## Ca3TaN3 (001) surface [Cmcm, No. 63], 12.7 Å film
DFT (PBEsol) results
electron affinity: 2.8 eV

## GaAlBP3 [P1, No. 1]
DFT (PBEsol) results
shear modulus (Hill average): 66.24 GPa
Young's modulus (Hill average): 163.9 GPa
Poisson's ratio (Hill average): 0.237
longitudinal speed of sound in a polycrystal: 7.681 km/s
transverse speed of sound in a polycrystal: 4.509 km/s
elastic Debye temperature: 578.5 K